Calculated properties

vdW-DF3-opt1 predicts that MoRu<sub>2</sub>Al(110) [P4/mmm] (6.3 Å film) has a density of states within about 0.2 eV of the Fermi level of 0.907 states/eV per atom.
rMS-RPBEl predicts that Bi substituting for Te in K3TaSeTe3 [R3m] (1 in 12) has a net spin moment of the cell of 0.999 μB and a largest spin moment on one atom of 0.291 μB.
r²SCAN+D3(BJ) gives ordered In<sub>0.25</sub>Ga<sub>0.75</sub>S [Cm] a computed band gap of 1.74 eV.
r²SCAN+rVV10 gives Zr<sub>2</sub>Ni<sub>2</sub>In(110) [Cmmm] (3.8 Å film) a surface energy of 2.20 J/m².